- monoclinic barium silver gold oxide (Ba₂AgAuO₄) [C2/m]: PBE0+SOC computed minimum direct energy gap 3.006 eV
- orthorhombic BiSbIn₂O₆ [Pmn2₁], uniaxial strain ε = +2% along [001]: DD-RSH-CAM+SOC computed minimum direct energy gap 3.514 eV